First-principles data

CsNaPH (P3m1), Ca(Na), substitution level 1/9 by DD-r2SCANH (remark: doubtful: the result may have an error that comes from the set-up or the analysis) -> maximum site-projected spin moment 0.058 μB